DFT results

With r2SCAN+D3(BJ)-ATM, we obtain for MoIr5 (space group C2/m) an average DOS within approximately ±0.2 eV of the Fermi level of 0.678 states/eV per atom.

Calculations on Nb3CrC4 (space group Pm-3m) with r2SCAN yield a calculated band gap Eg of 0.00 eV.

With LDA, we obtain for the (11-20) surface of SnZrBr6 (space group R-3) (17.1 Å film) a CBM depth below vacuum of 5.16 eV.

Calculations on the rhombohedral FeCo3(11-20) surface (space group R-3m, rhombohedral) (d_slab = 7.4 Å) with MEAM (force field) (remark: doubtful: the cell isn't fully relaxed) yield an E_surf of 2.17 J m-2.

With HSE06, we obtain for hexagonal Nb4AlGeC2 (space group P-6m2, hexagonal) an average DOS within approximately ±0.4 eV of the Fermi level of 0.317 states/eV per atom.

With MACE-MPA-0+D3(BJ) (machine-learned potential), we obtain for a Pb substitutional on In (site 1 of 2) in orthorhombic In4GaAlAs6 (space group C222, orthorhombic) (1 out of 8) an energy of substitution of 1.04 eV.

With vdW-DF2, we obtain for the monoclinic Sr2Pt2In(010) surface (space group C2/c, monoclinic) (d_slab = 5.9 Å) a vacuum work function of 2.39 eV.

Calculations on a S substitutional on O (site 2 of 3) in orthorhombic HfTi3O8 (space group Immm, orthorhombic) (1 out of 32) with r2SCAN yield a calculated largest spacing between adjacent energy levels near the Fermi level of 1.579 eV and a calculated E_LUMO − E_HOMO of 1.579 eV.

Calculations on the (110) surface of PaCl4 (space group I41/amd) (8.8 Å film) with HSE06 yield a net magnetic moment μ of 0.20 μ_B/atom.

Calculations on orthorhombic CdHg2S3 (space group Cmc21, orthorhombic) with r2SCAN yield a ΔHf of -0.39 eV/atom.

Calculations on tetragonal TiIrO4 (space group I41md, tetragonal) with MS-PBEl yield a ΔHf of -1.75 eV/atom.

With r2SCAN-L, we obtain for a neutral native N interstitial in trigonal Zr6CN (space group P-31c, trigonal) (relative to the pure elements, supercell of 32 atoms) (remark: doubtful: it includes the strain energy of another functional's geometry) a defect formation energy of -3.76 eV.

Calculations on orthorhombic Ta3W2Mo (space group Cmmm, orthorhombic) with rev-vdW-DF2 (remark: doubtful: it includes the strain energy of another functional's geometry) yield a ΔHf of -0.13 eV/atom.

With PBEsol, we obtain for a Fe substitutional on Co (site 2 of 3) in trigonal WCo4Al (space group P-3m1, trigonal) (1 out of 24) an energy of substitution of -0.12 eV.

Calculations on a Pb substitutional on Al in cubic Mn2CoAl (space group F-43m, cubic) (1 out of 8) with MACE-MPA-0+D3(BJ) (machine-learned potential) yield an energy of substitution of 3.01 eV.

Calculations on tetragonal Ga2Sn4BiAs (space group I-4, tetragonal) with PBEsol yield a polycrystalline longitudinal sound velocity of 3.463 km/s, an aggregate shear-wave velocity VS of 1.854 km/s and a Debye temperature derived from elastic moduli of 196.0 K.